Simulation summary

Crystal & Symmetry & Method & Frequency of the strongest IR mode [cm^-1] & IR intensity of the most intense mode [km/mol] & Total IR intensity [km/mol] & Highest polar longitudinal optical phonon frequency [cm^-1] \\
\hline
orthorhombic CsAuTe & Pmma & r2SCAN+rVV10 and r2SCAN & 167 & 30.6 & 109 & 205 \\
tetragonal YIn(PO$_4$)$_2$ & I$\bar{4}$m2 & r2SCAN & 974 & 4143 & 9433 & 1186 \\